First-principles data

Cs₂SnCl₂At₂(100) in I4/mmm, tetragonal (slab thickness = 13.9 Å) was studied in PET-MAD-S 1.6 (machine-learned potential), where its γ_surf equals 0.16 J/m^2. Within r²SCAN, V_S⁰ in a sheet of AlSCl (36-atom simulation cell, with respect to the elemental phases) is found to have an E_form of 4.50 eV.